LiTaO3 (Cmcm), -3% biaxial strain in the (100) plane
functional: optB88-vdW
remark: without LO-TO splitting
highest zone-center phonon: 904 cm⁻¹

In3Ga3AlP7 (R3m)
functional: PET-MAD-S 1.6+D3(BJ) (machine-learned potential)
remark: without LO-TO splitting
highest zone-center phonon: 456 cm⁻¹

GeO2 (germania) (Pa-3), at 3 GPa
functional: CHGNet 0.3.0+D3(BJ) (machine-learned potential)
remark: without LO-TO splitting
highest zone-center phonon: 700 cm⁻¹
expt.: GeO2 (rutile, P42/mnm) at ambient pressure: highest zone-centre phonon 870 cm⁻¹ (single crystal, B2g, Raman)

WMoO6 (P6/mmm)
functional: PET-OMat-S (machine-learned potential)
remark: without LO-TO splitting
highest zone-center phonon: 978 cm⁻¹